{"compound": "Pd2CuAl3", "space_group": "P-3m1", "method": "PET-OMat-S (machine-learned potential)", "formation energy [eV per atom]": -0.66}
{"compound": "Sc2Si3Ge", "space_group": "R-3m", "method": "DFT-r2SCAN", "formation energy [eV per atom]": -0.22}